crystal & case & method & remark & a_iso(¹⁷O) [MHz] & ¹⁷O anisotropic hfi parameter (A∥ − a)/2 [MHz] & nuclear quadrupole coupling constant of ¹⁷O [MHz] & Voronoi spin population of the atom [electrons] \\
\hline
monoclinic hafnium oxide & Pd_Hf defect, charge -1, spin 1/2, about C1 symmetry, nucleus: O with 3 Hf at 2.14 to 2.25 Å and 1 Pd at 2.16 Å, 2.16 Å from the atom with the most spin & DD-PBE0 on HSE06 geometries & - & -10.5 & -3.39 & -3.18 & 0.016 \\
monoclinic zirconia & Ga_Zr defect, charge +1, spin 1, about C1 symmetry, nucleus: O with 1 Ga at 2.13 Å and 2 Zr at 2.28 to 2.36 Å, with the most spin & DD-PBE0 on HSE06 geometries & a lower, rearranged state exists & -21.9 & -63.2 & -14.1 & 0.874 \\